Computed values

At the AM05 level, CdSc3N (Pm-3m, No. 221) shows a calculated band gap of 0.00 eV.

At the TPSS level, TaSn (P6/mmm, No. 191) shows a calculated band gap of 0.00 eV.

At the MACE-MPA-0+D3(BJ) (machine-learned potential) level, NaAg3ZrSe4 (P-43m, No. 215) shows a volume of 26.9 Å³ per atom.

At the PBEsol level, Ga3As2Sb (P3m1) (remark: doubtful: two programs disagree under PBEsol) shows a volume of 24.7 Å³ per atom.